First-principles data

- NbW3S6Se2 (P3m1), neutral Nb vacancy defect, 48-atom cell: r²SCAN+D3(BJ) average outward displacement of the defect's nearest neighbors 0.040 Å, largest atomic shift in the host crystal 0.067 Å
- MgScRhPt (F-43m), neutral Sc on the Rh site, 32-atom cell: r2SCAN average outward displacement of the defect's nearest neighbors 0.127 Å, largest atomic shift in the host crystal 0.133 Å
- SrFeCr2O8 (P-3m1), neutral O vacancy defect (1-fold site), 36-atom cell: r2SCAN average outward displacement of the defect's nearest neighbors 0.465 Å, largest atomic shift in the host crystal 0.465 Å
- TaNb2Co9 (P4/mmm), neutral Co on the Ta site, 48-atom cell: PBEsol average outward displacement of the defect's nearest neighbors -0.068 Å, largest atomic shift in the host crystal 0.069 Å
- In7PAsSb5 (P1), neutral Sb vacancy defect (site 3 of 5), 28-atom cell: r2SCAN average outward displacement of the defect's nearest neighbors -0.269 Å, largest atomic shift in the host crystal 0.808 Å
- Ba4Ca3Mg (P4/mmm), neutral Ca vacancy defect (12-fold site), 32-atom cell: PBEsol average outward displacement of the defect's nearest neighbors -0.061 Å, largest atomic shift in the host crystal 0.136 Å
- CaNi4Al8 (C2/m), neutral Al vacancy (10-fold site), 26-atom cell: r2SCAN average outward displacement of the defect's nearest neighbors -0.042 Å, largest atomic shift in the host crystal 0.143 Å
- CaW2B6 (Immm), neutral Ca on the W site, 27-atom cell: r2SCAN average outward displacement of the defect's nearest neighbors 0.029 Å, largest atomic shift in the host crystal 0.160 Å
- Rb2ReCl6 (Fm-3m), neutral Cl vacancy defect, 36-atom cell: r2SCAN (remark: not the ground state) average outward displacement of the defect's nearest neighbors -0.062 Å, largest atomic shift in the host crystal 0.205 Å
- Nb10Si6C (P-31m), neutral Nb vacancy defect (site 2 of 3), 34-atom cell: r2SCAN average outward displacement of the defect's nearest neighbors -0.100 Å, largest atomic shift in the host crystal 0.124 Å
- CsLaCdTe3 (Cmcm), neutral La on the Cd site, 36-atom cell: HSE06 average outward displacement of the defect's nearest neighbors 0.227 Å, largest atomic shift in the host crystal 0.338 Å
- TiCo (Pnma), neutral Co vacancy defect, 32-atom cell: r2SCAN average outward displacement of the defect's nearest neighbors 0.011 Å, largest atomic shift in the host crystal 0.124 Å
- VMoPt4Si6 (Pm), neutral Si vacancy defect (site 5 of 6), 24-atom cell: r2SCAN average outward displacement of the defect's nearest neighbors 0.010 Å, largest atomic shift in the host crystal 0.200 Å
- InVO4 (Pnc2), neutral vanadium vacancy defect, 24-atom cell: PBEsol average outward displacement of the defect's nearest neighbors 0.218 Å, largest atomic shift in the host crystal 0.366 Å
- NbW6Mo5 (Immm), neutral W vacancy defect (next to 6 Mo and 2 Nb), 24-atom cell: r2SCAN average outward displacement of the defect's nearest neighbors -0.030 Å, largest atomic shift in the host crystal 0.098 Å
- PtCuAl6 (Pmmm), neutral Al vacancy defect (site 2 of 3), 32-atom cell: r2SCAN average outward displacement of the defect's nearest neighbors -0.026 Å, largest atomic shift in the host crystal 0.118 Å
- Zr3NbGa2C2 (P3m1), neutral Ga vacancy defect (next to 6 Ga, 3 Nb and 3 Zr), 32-atom cell: r2SCAN average outward displacement of the defect's nearest neighbors -0.013 Å, largest atomic shift in the host crystal 0.082 Å
- Sc3In3AlN7 (R3m), neutral Al on the Sc site (site 3 of 3), 42-atom cell: r2SCAN average outward displacement of the defect's nearest neighbors -0.097 Å, largest atomic shift in the host crystal 0.098 Å
- Pd6Ag2Ge (P-62m), neutral Ag vacancy, 27-atom cell: r2SCAN average outward displacement of the defect's nearest neighbors -0.060 Å, largest atomic shift in the host crystal 0.101 Å
- In3AlSb4 (C2), neutral Sb vacancy (next to 1 Al and 3 In), 48-atom cell: r2SCAN average outward displacement of the defect's nearest neighbors -0.277 Å, largest atomic shift in the host crystal 0.955 Å
- RuFe2Ga (F-43m), neutral Ru vacancy defect, 32-atom cell: r2SCAN average outward displacement of the defect's nearest neighbors -0.107 Å, largest atomic shift in the host crystal 0.201 Å
- Nb2MoVS8 (Pmm2), neutral S vacancy defect (next to 1 Mo and 2 Nb), 24-atom cell: r²SCAN+D3(BJ) average outward displacement of the defect's nearest neighbors 0.033 Å, largest atomic shift in the host crystal 0.110 Å
- In6GaTe4Se3 (Cm), neutral In vacancy defect (site 3 of 6), 42-atom cell: r2SCAN average outward displacement of the defect's nearest neighbors 0.001 Å, largest atomic shift in the host crystal 0.212 Å
- Ca6PtO8 (Fm-3m), neutral O vacancy defect (6-fold site), 30-atom cell: PBEsol average outward displacement of the defect's nearest neighbors 0.048 Å, largest atomic shift in the host crystal 0.059 Å